Computed values

formula & system & method & remark & Bader charge of Hf (ground state) [e] & Bader charge of Hf (with the core hole, counting its charge) [e] \\
\hline
bare, unpassivated (001) surface of the monoclinic polymorph of HfO2 & surface Hf atom (bonded to 6 O, and to F of the adsorbate; 1.1 Å below the adsorbate-free surface's top heavy atom) beside reacted WF6 (split into F5OW (with O from the slab, on Hf) and F (on Hf)), coverage = 0.95/nm2 & r2SCAN on r2SCAN+rVV10 geometries & the surface is metastable, as it has a lower form; other products may be lower & 2.61 & 2.75 \\